Crystal; System; Method; Remark; Result
initially bare anatase TiO₂(001) surface at an adsorbed HF coverage of 5.5 nm⁻²; removal of one surface atom as H2O(g), 1.28 nm² cell; HSE06//r2SCAN+rVV10; "not checked against measurements; a rebuilt layer, which a real surface needn't reach; an upper bound; the starting surface has a lower form"; removal energy at the easiest site found, with any ligands taken from the surface 0.84 eV
O-covered Mo(110) (2×1, 0.5 ML, threefold hollows); band of the symmetric C-H stretch of CH3 bonded to Si (3 modes per cell) at the reacting site after the step SiMe3(NMe2) → SiMe3* + NMe2*, 1.1 nm² cell; r2SCAN+rVV10; "not checked against measurements; the product may have lower forms"; IIR per cell (E ⊥ surface) 9.0 km/mol
CH₂CH₂CH₂CHCH ring adsorbed on Al/Ru-terminated RuAl(110); -; r2SCAN+rVV10//rev-vdW-DF2; "the same calculation in rev-vdW-DF2 missed its lab check; the slab's lower magnetic state isn't used"; "binding energy to the surface (negative if bound) -1.57 eV; formation energy with CH₄(g) and H₂(g) as reference states 3.85 eV"
thermal ALD of copper onto Cu(111) with alternating Cu(P(CH₃)₃)Cp and H₂O pulses, precursor first; doses: 10 Pa for 2 s then 100 Pa for 10 s, with 5 s purges; a mean-field microkinetic model on rev-vdW-DF2 (worse than guessing on published processes); "this model missed its lab check; the precursor already loosens a ligand as it lands; the model has no sink for the precursor's carbon, so any that stays limits growth; saturation is unsure, as dense layers rebuild the surface; self-limited growth, with solid C favoured"; net growth per cycle (GPC) of Cu at 400 °C 3.2 atoms/nm²